Simulation summary

Crystal & Symmetry & Case & Method & Remark & Total spin moment per cell [μB] \\
\hline
HfTaFe4 & F-43m & Al substituting for Fe, 1 in 16 & GGA-PBEsol & doubtful & 20.1 \\